DFT results

compound, system, theory, remark, result
F-43m phase of SiGe with In-for-Si substitution at 6.25% of the Si positions (doping level 1.5×10²¹ cm⁻³), "ordered alloy, periodic array of neutral dopants, at the undoped r2SCAN lattice, no spin-orbit coupling", r2SCAN meta-GGA, not checked against measurements, "fraction of spectral weight remaining in the unfolded band at the Fermi surface (FS) 67 %; site-projected band weight on In (Fermi surface) 9.8 %; projection of the pristine host band onto the atom the dopant replaces, at the Fermi surface 2.5 %"
crystalline germanium (Fd-3m) with 3.4×10²⁰ cm⁻³ of phosphorus impurities occupying 0.781% of the lattice sites, "periodic array of neutral dopants, at the undoped r2SCAN lattice, no spin-orbit coupling, conduction band edge taken at L", HSE06 on r²SCAN geometries, not checked against measurements, "fraction of spectral weight remaining in the unfolded band at the Fermi surface (FS) 67 %; site-projected band weight on P (Fermi surface) 5.7 %; projection of the pristine host band onto the atom the dopant replaces, at the Fermi surface 0.8 %"
F-43m phase of InP with Si-for-P substitution at 6.25% of the P positions (doping level 1.2×10²¹ cm⁻³), "periodic array of neutral dopants, at the undoped r2SCAN+rVV10 lattice, no spin-orbit coupling", HSE06 on r²SCAN geometries, not checked against measurements, "fraction of spectral weight remaining in the unfolded band at the Fermi surface (FS) 68 %; site-projected band weight on Si (Fermi surface) 11 %; projection of the pristine host band onto the atom the dopant replaces, at the Fermi surface 4.6 %"
"Si:In (Fd-3m, 3.12 at.% substitutional, N_In = 1.5×10²¹ cm⁻³)", "periodic array of neutral dopants, at the undoped r2SCAN lattice, no spin-orbit coupling", r2SCAN meta-GGA, not checked against measurements, "fraction of spectral weight remaining in the unfolded band at the Fermi surface (FS) 63 %; site-projected band weight on In (Fermi surface) 14 %; projection of the pristine host band onto the atom the dopant replaces, at the Fermi surface 3.1 %"
hexagonal 2H-WS2 (P63/mmc) with S sites 2.08% occupied by N (7.7×10²⁰ dopants/cm³), "bulk layered crystal, periodic array of neutral dopants, at the undoped r2SCAN+rVV10 lattice, no spin-orbit coupling", LAK on r²SCAN+rVV10 geometries, not checked against measurements, "fraction of spectral weight remaining in the unfolded band at the Fermi surface (FS) 60 %; site-projected band weight on N (Fermi surface) 9.8 %; projection of the pristine host band onto the atom the dopant replaces, at the Fermi surface 0.7 %"
"Br-doped β-Ga2O3 (C2/m, 5.56% of O sites substituted, 3.2×10²¹ cm⁻³)", "periodic array of neutral dopants, site beside 3 Ga (1 of them tetrahedral), at the undoped r2SCAN lattice, no spin-orbit coupling", TASK on r²SCAN geometries, not checked against measurements; forms that distort the whole host were lower, "fraction of spectral weight remaining in the unfolded band at the Fermi surface (FS) 70 %; site-projected band weight on Br (Fermi surface) 1.9 %; projection of the pristine host band onto the atom the dopant replaces, at the Fermi surface 3.0 %"
"1.0×10²¹ cm⁻³ In-doped SiC (polytype 4H, P63mc, Si-site dopant fraction 2.08%)", "periodic array of neutral dopants, site beside 4 C (hexagonal), at the undoped r2SCAN lattice, site symmetry 3m, no spin-orbit coupling", r2SCAN meta-GGA, "not checked against measurements; another form is close in energy, and other methods may prefer it", "fraction of spectral weight remaining in the unfolded band at the Fermi surface (FS) 64 %; site-projected band weight on In (Fermi surface) 7.6 %; projection of the pristine host band onto the atom the dopant replaces, at the Fermi surface 0.5 %"
crystalline germanium (Fd-3m) with 3.4×10²⁰ cm⁻³ of bismuth impurities occupying 0.781% of the lattice sites, "periodic array of neutral dopants, at the undoped r2SCAN lattice, no spin-orbit coupling, conduction band edge taken at L", LAK on r²SCAN geometries, not checked against measurements, "fraction of spectral weight remaining in the unfolded band at the Fermi surface (FS) 69 %; site-projected band weight on Bi (Fermi surface) 6.7 %; projection of the pristine host band onto the atom the dopant replaces, at the Fermi surface 0.8 %"